r2SCAN gives monoclinic K<sub>2</sub>SnCl<sub>6</sub> (+2.4% (010) biaxial strain, out-of-plane dimension fixed) (remark: doubtful) an orientationally averaged effective hole mass (harmonic average) of 3.462 mₑ.
PET-OMAD-S (machine-learned potential) predicts that ZnAl<sub>2</sub> in No. 164 has a formation energy per atom of 0.01 eV per atom.
LDA gives W<sub>3</sub>Ag in No. 221 a theoretical bandgap energy of 0.00 eV.
PBE+rVV10L gives MoAl<sub>2</sub>B<sub>2</sub> in No. 44 (remark: doubtful: it includes the strain energy of another functional's geometry) a formation energy per atom of 0.03 eV per atom.
PET-MAD-S 1.6 (machine-learned potential) gives C in Fd-3m (+4.5% uniaxial strain along [001]) a strain energy per atom of 34.52 meV per atom and a uniaxial normal stress (compression negative) of 43.91 GPa.
rigid-ion Morse (force field) gives MnZnO<sub>2</sub> in No. 156 (remark: without LO-TO splitting) a highest-frequency Γ mode without LO–TO splitting of 606 cm⁻¹.
MACE-MPA-0+D3(BJ) (machine-learned potential) gives Mg<sub>4</sub>Zn<sub>3</sub>O<sub>7</sub> in No. 44 a K<sub>0</sub> of 170 GPa.
r2SCAN gives NbMoCu<sub>6</sub> in No. 187 (under an applied pressure of 4 GPa) a length of lattice vector a of 5.340 Å, a length of lattice vector c of 4.115 Å, a density ρ of 9.316 g/cc, an average distance from each atom to its closest neighbor of 2.554 Å, a shortest Nb nearest-neighbour distance of 2.618 Å and a longest Nb–neighbour distance in the first coordination sphere of 2.670 Å.